{"compound": "Mg14GaSn", "space_group": "Amm2", "method": "DFT-r2SCAN", "average volume per atom [A^3/atom]": 22.1}
{"compound": "CrInCoS₃", "space_group": "P2₁/m, monoclinic", "method": "DFT-HSE06", "calculated lowest direct bandgap [eV]": 0.93}
{"compound": "Na2AmO3", "space_group": "C2/c", "method": "DFT-r2SCAN", "minimum americium–oxygen bond distance d_min [angstrom]": 2.18, "minimum sodium–oxygen bond distance d_min [angstrom]": 2.37}
{"compound": "UKRb₂Br₈", "space_group": "P2/m, monoclinic", "method": "DFT-HSE06", "calculated band gap [eV]": 1.24}
{"compound": "CuPd₄Sb", "space_group": "C2/m, monoclinic", "method": "DFT-r2SCAN", "ε′(633 nm)": -8.0, "ε″(633 nm)": 16}
{"compound": "Ta5Ru6Ge", "space_group": "Immm", "method": "DFT-r2SCAN", "ε2^inter(0.5 eV)": 41, "ε2^inter(0.75 eV)": 26, "ε2^inter(1 eV)": 28, "ε2^inter(1.25 eV)": 33, "ε2^inter(1.5 eV)": 30, "ε2^inter(2 eV)": 29}
{"compound": "Au₅Ag₇", "space_group": "C2/m, monoclinic", "method": "DFT-r2SCAN", "R(450 nm) [%]": 52, "R(550 nm) [%]": 88, "R(633 nm) [%]": 93, "R(650 nm) [%]": 93}
{"compound": "mullite-type Fe₄Bi₂O₉", "method": "r2SCAN+U", "elastic stiffness constant C11 [GPa]": 108, "elastic stiffness constant C12 [GPa]": 67.5, "elastic stiffness constant C13 [GPa]": 59.5, "elastic stiffness constant C22 [GPa]": 141, "elastic stiffness constant C23 [GPa]": 65.3, "elastic stiffness constant C33 [GPa]": 182}
{"compound": "NiAs-type BeTe", "space_group": "P63/mmc", "method": "DFT-r2SCAN", "plasma energy [eV]": 2.47, "root mean square (RMS) electron velocity on the Fermi surface [×10⁵ m/s]": 6.14, "interconnect figure of merit ρλ [×10⁻¹⁶ Ω m²]": 54.3, "minimum unscreened plasma frequency [eV]": 2.13, "maximum plasma energy ħω_p [eV]": 3.04, "product of resistivity and electron mean free path along the most favourable axis [×10⁻¹⁶ Ω m²]": 38.4}
{"compound": "LaBaSi₄N₇", "space_group": "P6₃mc, hexagonal", "method": "DFT-r2SCAN", "number of electrons in occupied 3p states per Si atom": 1.2, "mean energy of the filled silicon 3p states measured from the valence band edge [eV]": -4.68, "number of electrons in occupied 2p states per N atom": 4.4, "mean energy of the filled nitrogen 2p states measured from the valence band edge [eV]": -2.98}
{"compound": "Ta₃B₂S", "space_group": "P6₃/mmc, hexagonal", "method": "DFT-r2SCAN", "Vzz(B) [×10²¹ V/m²]": 0.40, "η of the EFG at B": 0.00, "unsigned quadrupole coupling constant (QCC) of B [MHz]": 0.395, "highest B NQR frequency [MHz]": 0.198, "Vzz(S) [×10²¹ V/m²]": 2.60, "η of the EFG at S": 0.00}
{"compound": "SnZn₂Pd₄Hf", "space_group": "P4/mmm, tetragonal", "method": "DFT-r2SCAN", "minimum palladium–tin bond distance d_min [angstrom]": 2.74, "minimum palladium–zinc bond distance d_min [angstrom]": 2.74, "minimum hafnium–palladium bond distance d_min [angstrom]": 2.76}